| formula | system | theory | remark | result |
|---|---|---|---|---|
| (0001) face of 4H-SiC with a single OH on every outermost silicon | RuO4 adsorbed, 0.98 nm² supercell | transition-state theory on HSE06-D3(BJ)//r2SCAN+rVV10 | not checked against measurements; an electron probably moves on adsorption; on the hexagonally stacked one of this polytype's two terraces | Arrhenius E_des for intact molecular desorption at 250 °C 0.29 eV; log10 k_des (k_des in s⁻¹) for desorption of the intact molecule at 150 °C 11.6; log10 k_des (k_des in s⁻¹) for desorption of the intact molecule at 250 °C 12.3; log10 k_des (k_des in s⁻¹) for desorption of the intact molecule at 350 °C 12.8; log10 k_des (k_des in s⁻¹) for desorption of the intact molecule at 450 °C 13.1 |
| a-SiO2 with an OH site density of 4.1 sites/nm² | HfCl4 adsorbed on a full inhibitor layer of HCOOH (bound by HCOOH + OH* → CHO2* + H2O; 4.1 per nm²), less one molecule per cell,, 1.45 nm² supercell | transition-state theory on r2SCAN+rVV10 | not checked against measurements; one patch of a glass that a learned potential made; the slab has a lower form; with estimated vibrations | Arrhenius E_des for intact molecular desorption at 250 °C 1.19 eV; log10 of the desorption prefactor of the molecularly adsorbed species in s⁻¹ at 250 °C 17.8; log10 k_des (k_des in s⁻¹) for desorption of the intact molecule at 150 °C 3.6; log10 k_des (k_des in s⁻¹) for desorption of the intact molecule at 250 °C 6.3; log10 k_des (k_des in s⁻¹) for desorption of the intact molecule at 350 °C 8.1 |
| bare TiN(100) | H2O adsorbed on a full inhibitor layer of ethanol (bound by EtOH → C2H5O* + ½ H2; 6.7 per nm²), 1.78 nm² cell | transition-state theory on rev-vdW-DF2//r2SCAN+rVV10 | r2SCAN+rVV10 missed its lab check on layers' densities and losses; the reference surface relaxed to a lower form | Arrhenius E_des for intact molecular desorption at 250 °C 0.82 eV; log10 k_des (k_des in s⁻¹) for desorption of the intact molecule at 150 °C 7.3; log10 k_des (k_des in s⁻¹) for desorption of the intact molecule at 250 °C 9.2; log10 k_des (k_des in s⁻¹) for desorption of the intact molecule at 350 °C 10.5; log10 k_des (k_des in s⁻¹) for desorption of the intact molecule at 450 °C 11.4 |
| a-Si3N4 surface bearing 4.3 NH2 groups and 4.3 NH groups per nm² | HfCl4 adsorbed on a full inhibitor layer of 1,2,4-triazole (bound by triazole + NH2* → C2H2N3* + NH3; 3.4 per nm²), less one molecule per cell,, 1.16 nm² supercell | transition-state theory on HSE06-D3(BJ)//r2SCAN+rVV10 | not checked against measurements; one patch of a glass that a learned potential made; the slab has a lower form; with estimated vibrations | Arrhenius E_des for intact molecular desorption at 250 °C 2.06 eV; log10 k_des (k_des in s⁻¹) for desorption of the intact molecule at 150 °C -7.8; log10 k_des (k_des in s⁻¹) for desorption of the intact molecule at 250 °C -3.1; log10 k_des (k_des in s⁻¹) for desorption of the intact molecule at 350 °C 0.1 |
| a-HfO2 with an OH site density of 6.7 sites/nm² | (cyclopentadienyl)tris(dimethylamido)hafnium adsorbed, 1.19 nm² supercell | transition-state theory on ωB97M-V//r2SCAN+rVV10 | not checked against measurements; includes a rearrangement of the surface; one patch of a glass that a learned potential made | Arrhenius E_des for intact molecular desorption at 250 °C 1.78 eV; log10 k_des (k_des in s⁻¹) for desorption of the intact molecule at 150 °C 2.4; log10 k_des (k_des in s⁻¹) for desorption of the intact molecule at 250 °C 6.4; log10 k_des (k_des in s⁻¹) for desorption of the intact molecule at 350 °C 9.2; log10 k_des (k_des in s⁻¹) for desorption of the intact molecule at 450 °C 11.1 |
| a-Al2O3 with an OH site density of 7.2 sites/nm² | SiCl4 adsorbed, 1.11 nm² supercell | transition-state theory on rev-vdW-DF2//r2SCAN+rVV10 | not checked against measurements; includes a surface proton's move; one patch of a glass that a learned potential made; the slab has a lower form | Arrhenius E_des for intact molecular desorption at 250 °C 0.53 eV; log10 k_des (k_des in s⁻¹) for desorption of the intact molecule at 150 °C 10.5; log10 k_des (k_des in s⁻¹) for desorption of the intact molecule at 250 °C 11.8; log10 k_des (k_des in s⁻¹) for desorption of the intact molecule at 350 °C 12.6; log10 k_des (k_des in s⁻¹) for desorption of the intact molecule at 450 °C 13.2 |
| clean W(110) surface | HfCl4 adsorbed on a full inhibitor layer of trimethoxy(phenyl)silane (bound by SiPh(OMe)3 → SiC9H13O3* + ½ H2; 1.3 per nm²), less one molecule per cell,, 1.48 nm² supercell | transition-state theory on optB88-vdW//r2SCAN+rVV10 | not checked against measurements; with estimated vibrations | Arrhenius E_des for intact molecular desorption at 250 °C 2.71 eV; log10 k_des (k_des in s⁻¹) for desorption of the intact molecule at 150 °C -13.9; log10 k_des (k_des in s⁻¹) for desorption of the intact molecule at 250 °C -7.8; log10 k_des (k_des in s⁻¹) for desorption of the intact molecule at 350 °C -3.6 |
| bare Ru(0001) | bis(acetylacetonato)dicarbonylruthenium adsorbed, 1.57 nm² cell | transition-state theory on optB88-vdW//r2SCAN+rVV10 | not checked against measurements; the adsorbed molecule has a nearly broken bond | Arrhenius E_des for intact molecular desorption at 250 °C 3.44 eV; log10 k_des (k_des in s⁻¹) for desorption of the intact molecule at 150 °C -20.1; log10 k_des (k_des in s⁻¹) for desorption of the intact molecule at 250 °C -12.2; log10 k_des (k_des in s⁻¹) for desorption of the intact molecule at 350 °C -6.9; log10 k_des (k_des in s⁻¹) for desorption of the intact molecule at 450 °C -3.2 |
| clean Mo(110) surface | diethylzinc adsorbed on a full inhibitor layer of (dimethylamino)trimethylsilane (bound by SiMe3(NMe2) → SiC5H14N* + ½ H2; 2.0 per nm²), less one molecule per cell,, 1.54 nm² supercell | transition-state theory on rev-vdW-DF2//r2SCAN+rVV10 | not checked against measurements; with estimated vibrations | Arrhenius E_des for intact molecular desorption at 250 °C 1.73 eV; log10 k_des (k_des in s⁻¹) for desorption of the intact molecule at 150 °C -2.8; log10 k_des (k_des in s⁻¹) for desorption of the intact molecule at 250 °C 1.1; log10 k_des (k_des in s⁻¹) for desorption of the intact molecule at 350 °C 3.8 |
| clean Cu(111) surface | RuO4 adsorbed on a full inhibitor layer of benzotriazole (bound by benzotriazole → C6H4N3* + ½ H2; 4.7 per nm²), less one molecule per cell,, 1.48 nm² supercell | transition-state theory on optB88-vdW//r2SCAN+rVV10 | not checked against measurements; it binds more strongly between the inhibitors; the adsorbed precursor is ionized, so this holds only at about one per cell; with estimated vibrations | Arrhenius E_des for intact molecular desorption at 250 °C 0.56 eV; log10 k_des (k_des in s⁻¹) for desorption of the intact molecule at 150 °C 8.7; log10 k_des (k_des in s⁻¹) for desorption of the intact molecule at 250 °C 10.0; log10 k_des (k_des in s⁻¹) for desorption of the intact molecule at 350 °C 10.9 |
| clean Co(0001) surface | (benzene)(1,3-cyclohexadiene)ruthenium adsorbed, 0.84 nm² supercell | transition-state theory on rev-vdW-DF2//r2SCAN+rVV10 | this method missed its lab check on desorption; crowded by its periodic images; the adsorbed molecule has a nearly broken bond | Arrhenius E_des for intact molecular desorption at 250 °C 1.96 eV; log10 k_des (k_des in s⁻¹) for desorption of the intact molecule at 150 °C -5.6; log10 k_des (k_des in s⁻¹) for desorption of the intact molecule at 250 °C -1.1; log10 k_des (k_des in s⁻¹) for desorption of the intact molecule at 350 °C 1.9; log10 k_des (k_des in s⁻¹) for desorption of the intact molecule at 450 °C 4.0 |